Simulation summary

Q: What does DFT-PBEsol give for Au₉CuAg₂ [C2/m, #12]?
A: The mean distance from the Au site to its first shell of neighbours is 2.854 Å.

Q: What does DFT-PBEsol give for Bi₃Ba₂Au₈Sb [Pm, #6]?
A: The mean distance from the Au site to its first shell of neighbours is 2.994 Å.

Task: estimate the DFT-r2SCAN result for AuO [P2₁/c, #14].
Answer: mean distance from the Au site to its first shell of neighbours 2.023 Å

Q: What does DFT-PBEsol give for Au₅Ge [C2/m, #12]?
A: The mean distance from the Au site to its first shell of neighbours is 2.952 Å.